DFT results

phonons alone in r2SCAN, at 300 K predicts that LaPtAl₄ (#63) has an electron MFP at room temperature from r²SCAN of 7.9 nm.
r2SCAN+rVV10 gives AgCdInPo3 (Cm) a mass density of 7.19 g/cm3, a formation energy ΔE_cp relative to the most competing phases of 49 meV/atom, a cohesive energy (E_coh) of 2.59 eV/atom and an electronic density of states at the Fermi level N(E_F) of 0.01 per eV per atom.
DFT-r2SCAN gives La₆FeSn₂ (#189) (wavelength: 633, thickness: 10) an imaginary part of the interband dielectric function averaged over 800–2500 nm of 35.2.
DFT-r2SCAN predicts that monoclinic Cu₂GeS₃ (#9) (gap: own, wavelength: 589, thickness: 500) has a calculated energy of the absorption threshold above the fundamental gap of 0.07 eV, a calculated Kane energy at the minimum direct band gap of 1.25 eV, a real part of the complex refractive index at 589 nm of 3.31 and a Δn(589 nm) of 0.312.